crystal  symmetry  case  theory  ħω_p (r2SCAN, incl. any SOC correction) [eV]
Ca2Hf2N3  R-3m  spin-orbit: if heavy  the bands' velocities (r2SCAN, with PBEsol's spin-orbit correction)  4.38